At the HSEsol level, a neutral oxygen-site vacancy (next to 1 Ir and 1 W) in WIrO5 [Amm2] (28 atoms/cell) shows an average DOS within approximately ±0.4 eV of the Fermi level of 0.194 states/eV per atom.
At the MGGAC level, a neutral Au-on-In antisite (site 1 of 5) in Au3In5Sn [P3m1] (36-atom cell) shows an average DOS within approximately ±0.4 eV of the Fermi level of 0.346 states/eV per atom.
At the vdW-DF-cx level, Co2AgCu2Al5 [Cm] (remark: doubtful: the average over energy may be far from the value at the Fermi level itself, and can even change the other way) shows an average DOS within approximately ±0.4 eV of the Fermi level of 0.403 states/eV per atom.
At the rMS-RPBEl level, a neutral interstitial nitrogen atom in SnRh5YP2 [P4/mmm] (36 atoms/cell) shows an average DOS within approximately ±0.4 eV of the Fermi level of 0.379 states/eV per atom.